| compound | symmetry | case | theory | remark | result |
|---|---|---|---|---|---|
| Ag2SO4 | #121 | hole transport | HSE06+SOC | - | Seebeck coefficient α for a doping density of 1e+18/cm³ at 900 K 651 uV/K; Seebeck coefficient α for a doping density of 1e+19/cm³ at 900 K 454 uV/K; Seebeck coefficient α for a doping density of 1e+20/cm³ at 900 K 260 uV/K; Seebeck coefficient α for a doping density of 1e+21/cm³ at 900 K 102 uV/K |
| PdAlCr4S8 (palladium aluminum chromium sulfide) | #119 | - | r2SCAN and PBEsol+U | - | largest longitudinal piezoelectric stress constant 0.07 C m⁻²; maximum d_33 over all directions 0.9 pC/N; maximum piezoelectric strain constant in shear 4.1 pC/N; absolute hydrostatic piezoelectric constant d_h 0.0 pC/N; effective g_33 along the optimum direction 6.6 mV m/N; (k_t²)_max 0.0 % |
| Mg2GaPN4 | #31 | - | r²SCAN | signs depend on the cell's orientation | second-order nonlinear coefficient d33 -1.79 pm/V; second-order nonlinear coefficient d32 1.65 pm/V; second-order nonlinear coefficient d31 0.71 pm/V |
| C12H18 | #2 | - | r2SCAN+rVV10 and r2SCAN | - | ν of the strongest IR band 2988 1/cm; band strength A of the most intense IR absorption 166 km/mol; total intensity of the IR-active modes 990 km/mol; frequency of the highest polar LO mode 3124 1/cm |
| Sr4MgSi2N6 | #70 | - | r²SCAN | - | root-mean-square displacement of silicon atoms along a at 298 K 0.065 Å; rms displacement of Si along the b axis at 298 K 0.070 Å; rms thermal displacement of Si atoms parallel to c at 298 K 0.067 Å; root-mean-square displacement of nitrogen atoms along a at 298 K 0.079 Å; rms displacement of N along the b axis at 298 K 0.089 Å; rms thermal displacement of N atoms parallel to c at 298 K 0.094 Å |
| Sr2BiAlTe5 | Cmc21 | - | r2SCAN+rVV10 | - | energy of the nonpolar reference structure relative to the polar phase 132 meV/atom |
| Cu2CdSnTe3S | Cm | electrons | HSE06+SOC | - | Seebeck coefficient α for a doping density of 1e+18/cm³ at 300 K -336 uV/K; Seebeck coefficient α for a doping density of 1e+19/cm³ at 300 K -155 uV/K; Seebeck coefficient α for a doping density of 1e+20/cm³ at 300 K -46 uV/K |
| NiSn(PO4)2 | #11 | - | r2SCAN+U | - | distance between the nearest phosphorus and oxygen atoms 1.49 Å; distance between the nearest nickel and oxygen atoms 1.97 Å; distance between the nearest tin and oxygen atoms 1.99 Å |
| InNbO3 | R-3 | electrons | r2SCAN+SOC | The undoped crystal's own electrons and holes change the coefficient by 10 μV/K or more up to 10¹⁸ per cm³ at 900 K, and the second set's often at heavier doping and lower temperature too. Those values hang on the gap, and on giving electrons and holes the same relaxation time. r2SCAN usually makes a gap too narrow. HSE06 gives these bands a gap of 1.53 eV | peak relaxation-time-normalized power factor at 300 K 32 ×10¹⁰ W/(m K² s); peak relaxation-time-normalized power factor at 600 K 40 ×10¹⁰ W/(m K² s); peak relaxation-time-normalized power factor at 900 K 42 ×10¹⁰ W/(m K² s) |
| CaGaIrO6 (calcium gallium iridium oxide) | #163 | - | r²SCAN | - | lattice vibrational free energy at 50 K 65 meV/atom; lattice vibrational free energy at 100 K 64 meV/atom; lattice vibrational free energy at 200 K 54 meV/atom; lattice vibrational free energy at 298 K 37 meV/atom; lattice vibrational free energy at 600 K -52 meV/atom; lattice vibrational free energy at 1000 K -224 meV/atom |
| rhombohedral Cr2S3 | - | - | r²SCAN | - | mass-specific isochoric heat capacity at 298 K 0.544 J/g·K |
| Ag2AlBSe4 | I-4 | - | r²SCAN | - | distance between the nearest boron and selenium atoms 2.08 Å; distance between the nearest aluminum and selenium atoms 2.40 Å; distance between the nearest silver and selenium atoms 2.62 Å |